First-principles data

Q: What does r2SCAN+rVV10 give for a shorted capacitor of tetragonal (P4mm) BaTiO3 (001) on SrO-ended SrRuO3(001) and under TiN(001) (17 cation planes thick, ending in TiO2, cubic perovskite SrRuO3 and rock-salt TiN strained to fit the film, abrupt single-domain model, polarized away from the top interface, at the interface that the polarization points away from) (remark: not checked against measurements; the top electrode is strained by up to 6.1%)?
A: The areal density of contacts between oxygen in the film and titanium in the electrode is 12.7 per nm², the minimum O(film)–Ti(electrode) interatomic distance d_min is 2.01 Å, the average O(film)–Ti(electrode) bond length is 2.03 Å, the areal density of contacts between titanium in the film and nitrogen in the electrode is 6.4 per nm², the minimum Ti(film)–N(electrode) interatomic distance d_min is 2.15 Å and the average Ti(film)–N(electrode) bond length is 2.15 Å.

Q: What does r2SCAN+rVV10 give for a hexagonal wurtzite Al0.67Sc0.33N(0001) slab between the Ti-terminated (111) surfaces of two TiN electrodes shorted together (8 cation planes thick, ordered alloy with zigzag chains of the rarer cation, rock-salt TiN strained to fit the film, abrupt single-domain model, with 1 N removed and 1 O added for each outermost cation at its top interface, polarized away from the top interface, at the interface that the polarization points away from) (remark: not checked against measurements; the electrode is strained by up to 5.6%)?
A: The areal density of contacts between oxygen in the film and titanium in the electrode is 18.1 per nm², the minimum O(film)–Ti(electrode) interatomic distance d_min is 2.03 Å, the average O(film)–Ti(electrode) bond length is 2.26 Å, the areal density of contacts between scandium in the film and titanium in the electrode is 18.1 per nm², the minimum Sc(film)–Ti(electrode) interatomic distance d_min is 2.73 Å and the average Sc(film)–Ti(electrode) bond length is 3.42 Å.

Q: What does r2SCAN+rVV10 give for a shorted capacitor of wurtzite ZnO (0001) between Ti(0001) electrodes (8 cation planes thick, hcp Ti strained to fit the film, single domain, at the interface that the polarization points toward) (remark: not checked against measurements; an electrode reconstructed; an interface reacted; the film reconstructed here)?
A: The areal density of contacts between oxygen in the film and titanium in the electrode is 51.7 per nm², the minimum O(film)–Ti(electrode) interatomic distance d_min is 1.96 Å, the average O(film)–Ti(electrode) bond length is 2.04 Å, the areal density of contacts between zinc in the film and titanium in the electrode is 29.6 per nm², the minimum Zn(film)–Ti(electrode) interatomic distance d_min is 2.71 Å and the average Zn(film)–Ti(electrode) bond length is 2.93 Å.

Q: What does r2SCAN+rVV10 give for a shorted capacitor of wurtzite Zn0.67Mg0.33O (0001) between Ti-ended TiB2(0001) electrodes (8 cation planes thick, ordered alloy with zigzag chains of the rarer cation, AlB2-type TiB2 strained to fit the film, single domain, at the interface that the polarization points away from) (remark: not checked against measurements; the electrode is strained by up to 7.3%; an interface reacted)?
A: The areal density of contacts between oxygen in the film and titanium in the electrode is 33.0 per nm², the minimum O(film)–Ti(electrode) interatomic distance d_min is 2.13 Å, the average O(film)–Ti(electrode) bond length is 2.14 Å, the areal density of contacts between zinc in the film and titanium in the electrode is 14.7 per nm², the minimum Zn(film)–Ti(electrode) interatomic distance d_min is 2.63 Å and the average Zn(film)–Ti(electrode) bond length is 2.78 Å.